Simulation summary

Calculations on monoclinic CrWMoO9 (P2/m) with TPSS (remark: doubtful: it includes the strain energy of another functional's geometry) yield a ΔE_mix vs. Cmmm W2MoO9 and Cmmm Cr2MoO9 of 17.88 meV/atom.